Computed values

crystal & symmetry & functional & remark & formation energy referenced to the C2/m phases of Na2Pb2S3 and Li2Pb2S3 [meV per atom] \\
\hline
NaLiPb2S3 & Cm & GAM & doubtful: the cell and its end members may not have kept one structure & 13.76 \\